Simulation summary

formula, symmetry, case, method, remark, result
PtHg2, P4/mmm, -, r2SCAN + Boltzmann transport with electron-phonon scattering, this method missed its lab check; the lattice has imaginary phonons at 295 K in one or more functionals, "phonon-limited resistivity at 295 K (along a) 8.22 μΩ cm; phonon-limited resistivity at 295 K (along c) 14.2 μΩ cm; phonon-limited resistivity at 295 K (from the conductivity's mean over directions) 9.56 μΩ cm; electron mean free path at 295 K, as ρλ over the phonon-limited resistivity 13.9 nm"
Ta2Be, "I4/mcm, no. 140", -, r2SCAN + Boltzmann transport, this method missed its lab check; the mean free path is too short for Boltzmann transport to be reliable, phonon-limited resistivity at 295 K (along a) 36.0 μΩ cm; phonon-limited resistivity at 295 K (along c) 22.7 μΩ cm; phonon-limited resistivity at 295 K (averaged over directions) 30.1 μΩ cm
LuSi, Cmcm, axes c < a < b, PBEsol + Boltzmann transport with electron-phonon scattering, the same calculation in r2SCAN missed its lab check, "phonon-limited resistivity at 295 K (along a) 48.7 μΩ cm; phonon-limited resistivity at 295 K (along b) 29.6 μΩ cm; phonon-limited resistivity at 295 K (along c) 9.14 μΩ cm; phonon-limited resistivity at 295 K (from the conductivity's mean over directions) 18.3 μΩ cm; electron mean free path at 295 K, as ρλ over the phonon-limited resistivity 9.00 nm"
ScAu2In, "Fm-3m, no. 225", -, r2SCAN + Boltzmann transport with electron-phonon scattering, this method missed its lab check; the phonons aren't converged, "phonon-limited resistivity at 295 K 23.1 μΩ cm; electron mean free path at 295 K, as ρλ over the phonon-limited resistivity 4.82 nm"